Cu2Ta in Fd-3m
functional: BLYP
calculated band gap: 0.00 eV

CaAu2GeS2Se2 in C2, +2.4% biaxial strain in the (100) plane, other dimensions held
functional: HSE06+D3
calculated band gap: 1.96 eV

O2Si in P6_222
functional: GW (G0W0@HSE06)
calculated band gap: 9.33 eV
measured: O2Si (quartz, P3121): band gap = 9.0 eV (approximate)

NaS2Sc in R-3m, +3% uniaxial strain along [11-20]
functional: DD-r2SCANH
calculated band gap: 3.06 eV

RbInI4O12 in C2
functional: HSE06
calculated band gap: 4.55 eV

Fr3HI2 in P-3m1
functional: HSE06
calculated band gap: 3.49 eV

C6Cl6 in P2_1/c, -0.5% biaxial strain in the (100) plane
functional: HSE06+D3
calculated band gap: 4.64 eV

YSc2ZnN in P4/mmm
functional: HSE06
calculated band gap: 0.00 eV

K2S7SeSn4 in P1, +3% biaxial strain in the (010) plane
functional: EV93
calculated band gap: 2.01 eV

AgCuNiSn in Pmmm
functional: HSE06
calculated band gap: 0.00 eV

BaCaO2 in P4/nmm
functional: HSE06
calculated band gap: 3.59 eV

NbPt2 in Fd-3m, on the lattice of NbNi2
functional: r2SCAN+SOC
calculated band gap: 0.00 eV